DFT results

lithium aluminium oxide (#122), ordered I-4 structure by PBEsol -> total energy with respect to the I-42d-ordered phase 0.000 meV/atom
CuInS2 (P1) by HSE06 (remark: doubtful: it includes the strain energy of another functional's geometry) -> total energy with respect to the I-42d-ordered phase 40.15 meV/atom